- Fe<sub>2</sub>NiPd (space group P4/mmm): r2SCAN meta-GGA G 75.3 GPa, E 199 GPa, Poisson coefficient 0.32, D<sub>calc</sub> 9.22 g/cm3, bulk modulus B 183 GPa, universal anisotropy 1.6
- Zr<sub>2</sub>V<sub>3</sub>Mn (space group R-3m): r2SCAN meta-GGA L* 82, CIELAB a* 2, b* (CIELAB color) 5, CIELAB chroma C* 6